{"compound": "monoclinic HfO2", "space_group": "P21/c", "system": "N on O's site next to N on O's site, on the O site with 3 Hf neighbours at a mean 2.08 Å and the O site with 3 Hf neighbours at a mean 2.08 Å, net spin 0 μB at charge 0 and 1 μB at charge -1, in a metastable form at charge -1", "method": "r2SCAN + one-dimensional multiphonon theory with HSE06 coupling", "remark": "it has rearranged away from the named sites; one charge is never the lowest (negative U); such values missed their lab check badly, and real capture can be far faster", "electron capture cross section by direct multiphonon emission at 300 K for the defect in charge state 0 [cm²]": 7.3e-17}
{"compound": "H_i in a-In-Ge-O (In:Ge = 5:1)", "system": "155-atom supercell, sample 5", "method": "DD-PBE0 + transition-state theory with r2SCAN prefactors", "remark": "a learned potential made the glass; the activation energy is too high, to judge by measurements on In-Ga-Zn oxides", "log₁₀(D / cm² s⁻¹) in charge state +1 at 100 °C": -17.9, "log₁₀(D / cm² s⁻¹) in charge state +1 at 200 °C": -14.6, "log₁₀(D / cm² s⁻¹) in charge state +1 at 300 °C": -12.4, "log₁₀(D / cm² s⁻¹) in charge state +1 at 400 °C": -10.9}
{"compound": "(101)-oriented alpha-cristobalite SiO2 with 4.9 Q3 Si-OH surface sites per nm²", "system": "gain peak (mostly the O-H stretch of weakly hydrogen-bonded OH bonded to Si) in the infrared difference spectrum (after less before, reacting groups only, field normal to the surface, 20 cm-1 line width) of the step Ga-O-H* + HfCl4 → Ga-O-HfCl3* + HCl (earlier: GaMe3 binds at O-H and loses Me as CH4, then H2O replaces the grafted group's Me with OH, releasing CH4 (twice)), A_cell = 1.6 nm²", "method": "r2SCAN+rVV10", "remark": "such values missed their lab check in r2SCAN+rVV10; the product may have lower forms", "harm. freq. [cm-1]": 3742}
{"compound": "arsenic vacancy near the Al2O3/In0.5Ga0.5As(110) interface", "system": "0.6 Å into the In0.5Ga0.5As from interface 1, the upper (110) face of In0.5Ga0.5As against Al2O3, at a site bonded to 1 Al + 2 Ga + 1 In, Fermi level at the VBM of In0.5Ga0.5As, against grey As", "method": "r2SCAN meta-GGA", "remark": "one site in one model; includes a wider rearrangement of the stack; not converged with the cell's size; not checked against measurements", "E_f (q = -1) [eV]": 1.15}
{"compound": "GaN", "system": "defect pair of Ga-site Cd and a Ga vacancy, spin-polarized, total moment 2 μB at charge state 0 and 3 μB at charge state -1, not the lowest-energy structure but a metastable one at charge state 0", "method": "DD-r2SCAN", "remark": "the same atoms are lower as another defect; may be a broken-symmetry spin state; the spin is unsure; such values missed their lab check", "vertical emission energy for radiative electron capture at charge state 0 [eV]": 1.86, "vertical photoionization energy for electron emission from charge state -1 [eV]": 2.92, "vertical transition energy for radiative hole capture, initial charge state -1 [eV]": 0.77, "vertical photoionisation energy for hole release from charge state 0 [eV]": 1.83}
{"compound": "single F atom inserted into amorphous Hf41Si11N48", "system": "averaged over structural models, ZPE neglected", "method": "RPBE on rescaled r2SCAN geometries", "remark": "not checked against measurements; a most stable site has a host atom moved to another place, and a lower one may have been missed; a learned potential made the glass", "ΔE_sol per atom from F2(g) at the lowest-energy site [eV]": -4.64}
{"compound": "gaseous InMe(dmae)", "system": "name: (2-dimethylaminoethoxo)(methyl)indium", "method": "binary-encounter-Bethe (BEB) theory on G0W0 levels//ωB97X-D3(BJ)", "remark": "not checked against measurements", "8 eV total electron ionisation (EI) cross-section [Å²]": 0.244, "10 eV total electron ionisation (EI) cross-section [Å²]": 0.849, "12 eV total electron ionisation (EI) cross-section [Å²]": 1.92, "15 eV total electron ionisation (EI) cross-section [Å²]": 4.09, "20 eV total electron ionisation (EI) cross-section [Å²]": 8.91, "30 eV total electron ionisation (EI) cross-section [Å²]": 16.1}
{"compound": "amorphous Na2Si2O5 with one added Mo atom", "system": "charge q = +2, EF − E_VBM = Eg/2, mean of the per-cell minimum-energy sites", "method": "r2SCAN meta-GGA", "remark": "not checked against measurements; a learned potential made the glass", "solution energy referenced to bulk Mo [eV]": 2.14, "E_sol (ref. free Mo atom) [eV]": -3.48}
{"compound": "indium gallium oxide (amorphous, 2 In per 1 Ga)", "system": "O atom (bonded to 3 In and 1 Ga; 3.64 Å from the defect) at an O vacancy holding two H (charge +2; as one H on metal and a hydroxyl; the missing O was bonded to 2 In and 2 Ga; nearest metals Ga at 1.9 Å, In at 2.2 Å, In at 2.3 Å, Ga at 3.3 Å and Ga at 3.5 Å)", "method": "HSE06 on r2SCAN geometries", "remark": "such values missed their lab check; a learned potential made the glass", "C_Q(¹⁷O) [MHz]": 1.50}
{"compound": "β-Si3N4(0001) with NH2 and NH coverages of 6.0 and 6.0 nm⁻²", "system": "band of the Si-N stretch of NH2 bonded to Si (3 modes per cell) at the reacting site before the step N-H* + RuCp2 → N-Ru(C5H5)* + CpH, A_cell = 1.5 nm²", "method": "DFT (PBEsol)", "remark": "not checked against measurements", "absolute IR intensity A per cell (E-field perpendicular to the surface) [km/mol]": 54}
{"compound": "cubic Y2O3", "system": "defect pair of O-site F and an O vacancy, charge 0, spin 1/2, about C1 symmetry, nucleus: Y with 5 O at 2.21 to 2.36 Å, 3.88 Å from the atom with the most spin", "method": "PBEsol on HSE06 geometries", "spin-up minus spin-down electron count in the atom's Voronoi cell [electrons]": 0.064}
{"compound": "Ti replacing Ni at the coincidence heterointerface of NiAl(110) and the Si-terminated (111) face of 3C-SiC", "system": "areal solute density 1/1.16 nm⁻², commensurate 10:14 surface cells, θ = 10.9°, ε(SiC) = 1.4%, -0.6%", "method": "r2SCAN meta-GGA", "remark": "this method missed its lab check; an idealized interface, with no sites tried inside the SiC", "Δ(2γ_int) per solute atom in the Rice-Wang model, solute on the NiAl fracture surface (negative = embrittling) [eV]": 1.40, "change in interfacial work of separation ΔW_sep per area, solute on the NiAl side after fracture [J m⁻²]": 0.19}
{"compound": "an intermediate of the gas-phase silylation IrCl(CO)3 + Si2Cl6 → Ir(SiCl3)(CO)3 + SiCl4", "system": "singlet, whose only reacting bonds are the old Ir-Cl and the new Ir-Si", "method": "ωB97X-D3(BJ)", "Si–Cl separation for the bond created by the reaction [Å]": 3.42, "Mayer bond order of the Si–Cl bond formed in the reaction": 0.04}
{"compound": "the reaction MoO2(acac)2* + O* → MoO2(CH3C(O)CC(CH3)O)(acac)* + OH* on Mo(110) precovered with 4.6 O per nm²", "system": "1.75 nm² cell, acac: acetylacetonate", "method": "harmonic transition-state theory on r2SCAN+rVV10//rev-vdW-DF2", "remark": "the same calculation in rev-vdW-DF2 missed its lab check on clean surfaces' barriers; may be too fast, as any rise to the separated fragments isn't counted", "200 °C forward rate constant per site at unit coverages, log10(k/s⁻¹)": 0.0, "300 °C forward rate constant per site at unit coverages, log10(k/s⁻¹)": 2.3, "400 °C forward rate constant per site at unit coverages, log10(k/s⁻¹)": 3.9}
{"compound": "Ga single atom + V_S(top) + V_S(bottom), nearest pair, in free-standing 1T-ZrS2 monolayer", "method": "r2SCAN+rVV10", "remark": "this method missed its lab check; may not be converged; the empty opening is metastable", "ETS (through-sheet penetration, free atom = 0) [eV]": -1.97, "energy of the penetration transition state referenced to bulk Ga [eV]": 1.06, "energy at the top of the pass-through path measured from the adatom state on the pristine monolayer [eV]": 0.50}
{"compound": "gallium zinc oxide (amorphous, 5 Ga per 1 Zn)", "system": "O atom (bonded to 3 Ga; 2.80 Å from the defect) at an O vacancy with one H 2.1 Å away (charge -1; as H on metal; the missing O was bonded to 3 Ga; the metals nearest to the vacant site are Ga at 1.5 Å, Ga at 1.7 Å, Ga at 2.5 Å, Ga at 3.5 Å and Zn at 3.5 Å)", "method": "r2SCAN meta-GGA", "remark": "not checked against measurements; a learned potential made the glass; metals trap two of the electrons; without the cell's charged background, about 0.2 eV higher per unit of positive charge; with the core hole its sign may differ", "initial-state ΔBE(O 1s) vs. the O mean in the defect-free film [eV]": -0.10, "initial-state chemical shift of the O 1s XPS binding energy from the same atom's defect-free value [eV]": 0.02}
{"compound": "product complex of the gas-phase silylation MoH2(EtCp)2 + SiH4 → MoH2(EtCp)(SiH3) + EtCpH", "system": "singlet; EtCpH: 1-ethylcyclopentadiene", "method": "ωB97M-V//ωB97X-D3(BJ)", "remark": "not checked against measurements", "relative enthalpy at 298 K (vs. separated reactants) [kJ/mol]": 7.8}
{"compound": "clean (111) surface of copper", "system": "N atom (in C2H5N; bonded to 2 C, and to Cu of the surface) of the adsorbed product of the step NMe2* → MeN=CH2* + H* (earlier: NMe2 is adsorbed alone), adsorption density 1.14 nm⁻²", "method": "PBEsol ΔSCF on r2SCAN+rVV10 geometries", "remark": "its lab check passed, but had no case like this; the product may have lower forms", "EB(N 1s) (EF = 0, calibrated to one experimental line) [eV]": 399.16}
{"compound": "Mg2 cluster adsorbed on monolayer MoTe2", "system": "most favorable stacked or standing-up configuration", "method": "r2SCAN+rVV10", "shortest intracluster Mg–Mg distance [Å]": 3.07, "nearest-neighbor distance to a surface Te atom [Å]": 3.00, "net Bader charge of the cluster [e]": 0.89, "Hirshfeld-partitioned net spin moment on the supported cluster [μB]": 0.5, "E_adh (vs. isolated cluster at its as-adsorbed geometry, positive if bound) [eV]": 0.73}
{"compound": "ZnF2(110) plus one ZnF2 unit", "system": "ligand transfer F* + SiHCl(CH3)2 → Cl* + SiHF(CH3)2, which hands Cl to the added Zn atom (originally bonded to 5 F), A = 1.65 nm² per surface cell", "method": "rev-vdW-DF2//r2SCAN+rVV10", "remark": "r2SCAN+rVV10 missed its lab check on barriers", "intrinsic activation energy (relative to the adsorbed reactant) [eV]": 0.54, "apparent activation barrier relative to the separated reactants [eV]": -0.44, "ETS − E_products(ads) [eV]": 0.97}
{"compound": "gaseous WCl5(NEt2)⁻", "system": "doublet, anion of: pentachloro(diethylamido)tungsten", "method": "ωB97X-D3(BJ)", "highest Cl Hirshfeld spin population": 0.06, "diethylamido ligand spin population (Hirshfeld)": -0.01}
{"compound": "Ni3Si", "space_group": "Pm-3m", "system": "dissolved Li, rich limits set by the pure elements or spontaneous vacancies, ignoring other compounds", "method": "r2SCAN meta-GGA", "remark": "not checked against measurements", "activation energy for interstitial diffusion at equilibrium under Ni-rich conditions, referenced to the most stable site [eV]": 3.79, "activation energy for interstitial diffusion at equilibrium under Si-rich conditions, referenced to the most stable site [eV]": 4.25}
{"compound": "Si2Cl6 adsorbate on delta-Ni2Si(100) indexed with b < a < c, Ni termination, precovered with CH2CHCH2 at 1.9 nm⁻²", "system": "lateral cell area: 1.05 nm²", "method": "rev-vdW-DF2", "remark": "this method missed its lab check on clean surfaces", "binding energy to the surface (negative if bound) [eV]": -1.03, "change in adsorption energy relative to the clean surface (positive = weaker binding) [eV]": 0.07}
{"compound": "aqueous Si-O bond rupture in the Si(NH2)(OH)2-OSiH3 cluster model of Si oxynitride with H3PO4 and H3O⁺ as co-reactants", "system": "associative reaction path, 1 M etchant as a preformed complex, 3 added explicit waters", "method": "ωB97M-V/SMD//B3LYP-D4", "remark": "this method missed its lab check", "electronic energy of the third intermediate (an adduct) with respect to the isolated reactants [kJ/mol]": -101.2, "electronic energy of the fourth transition state relative to the separated reactants (Si-O breaks and H transfer) [kJ/mol]": -51.5, "electronic energy of the adduct formed as the fourth intermediate, taking the reactants at infinite separation as zero [kJ/mol]": -124.2, "ΔE_TS5 for H transfer vs. separated reactants [kJ/mol]": -81.6, "ΔE_elec of the adduct Int5 relative to infinitely separated reactants [kJ/mol]": -88.3, "relative electronic energy of TS6 (Si-O breaking) vs. separated reactants [kJ/mol]": -76.7}
{"compound": "one H atom replacing one Al atom 2.8 Å under the Al-terminated (100) face of RuAl", "system": "H at the side of the vacancy, vacancy formation included", "method": "rev-vdW-DF2", "remark": "this method missed its lab check on pure metals", "ΔE_sub for H replacing Al, gas-phase ½ H2 and solid Al references [eV]": 3.76, "segregation energy relative to the equivalent site 5.8 Å below the surface (negative if this site is favored) [eV]": -0.21}
{"compound": "AlN", "system": "Al-site P, spin-polarized, total moment 1 μB at charge state +1 and 0 μB at charge state 0, not the lowest-energy structure but a metastable one at charge state 0", "method": "HSE06 hybrid DFT", "remark": "one charge is never the lowest (negative U)", "(+/0) charge transition level above the VBM [eV]": 3.51, "(+/0) charge transition level below the CBM [eV]": 2.08}
{"compound": "amorphous HfO2 on amorphous SiO2", "system": "Hf atom (bonded to 6 O at 1.94 to 2.23 Å; 4.2 Å from the defect's centre; 1.1 Å into the amorphous HfO2 from the interface) at interstitial O (charge -2; 1.4 Å into the amorphous SiO2 from the interface) in a stack", "method": "PBEsol ΔSCF on HSE06 geometries", "remark": "atoms' shifts narrowly missed their lab check; one small model of the interface; includes a wider rearrangement of the stack; a lower structure may be missing; the frozen core made Hf's shifts 21% too large in test molecules", "change in the same atom's Hf 4f binding energy on introducing the defect [eV]": -0.71, "Hf 4f chemical shift due to initial-state effects, relative to the same atom in the defect-free system [eV]": -0.69, "core-hole screening contribution to the Hf 4f shift with respect to the same atom in the absence of the defect [eV]": -0.02}
{"compound": "baddeleyite (ZrO2)", "system": "defect pair of Zr-site Ge and Zr-site Ge, spin-1/2 center with charge +1 and approximate inversion symmetry (Ci)", "method": "r2SCAN on HSE06 geometries", "integrated spin density summed over all Ge sites [electrons]": -0.02, "integrated spin density summed over all O sites [electrons]": 1.02, "integrated spin density summed over all Zr sites [electrons]": -0.01}
{"compound": "reaction AlH3(N(CH3)3)* → AlH3* + N(CH3)3* on Ru(0001) precovered with 9.8 O per nm²", "system": "lateral cell area: 1.02 nm²", "method": "r2SCAN+rVV10//rev-vdW-DF2", "remark": "the same calculation in rev-vdW-DF2 missed its lab check on clean surfaces' barriers; the barrier may be too high, as the path starts above the reactants' lowest state", "transition-state energy relative to that on the clean surface, both referenced to the gas phase [eV]": 0.66}
{"compound": "gaseous GeH(vinyl)", "system": "name: hydrido(vinyl)germanium", "method": "binary-encounter-Bethe (BEB) theory on G0W0 levels//ωB97X-D3(BJ)", "remark": "not checked against measurements", "Maxwellian electron-impact ionization rate coefficient at Te = 2 eV [m³/s]": 5.2e-16, "Maxwellian electron-impact ionization rate coefficient at Te = 3 eV [m³/s]": 3.4e-15, "Maxwellian electron-impact ionization rate coefficient at Te = 5 eV [m³/s]": 1.9e-14, "Maxwellian electron-impact ionization rate coefficient at Te = 10 eV [m³/s]": 8.2e-14}
{"compound": "the reaction Si3H8* → SiH3SiH2* + SiH3* on Si-terminated Mo3Si(110) precovered with 3.7 N(CH3)2 per nm²", "system": "1.35 nm² cell", "method": "rev-vdW-DF2", "remark": "this method missed its lab check on clean surfaces' barriers; the layer rearranges into a higher form than its reference, and a lower one may exist; an adsorbate has partly split; the search may have missed a lower arrangement of the layer", "activation energy from the adsorbed reactant [eV]": 0.31, "reverse barrier height, Eb,rev, from products at infinite separation on the surface [eV]": 1.07}
{"compound": "polar orthorhombic (Pca21) HfO2 with Ce on 12.5% of the cation sites", "system": "(001) film at -2% biaxial strain, one quasi-random Hf28Ce4O64 cell, uniform polarization reversal with oxygen crossing the cation planes, through Pbcm", "method": "r2SCAN+rVV10", "remark": "not checked against measurements", "transition-state energy for polarization switching, relative to the initial polar state [meV per formula unit]": 147.0, "energy of the polarization-reversed state with respect to the starting state, for a fixed dopant arrangement [meV per formula unit]": -0.2, "ferroelectric polarization Ps along c, half of the total reversal 2P_s [μC/cm2]": 71.1}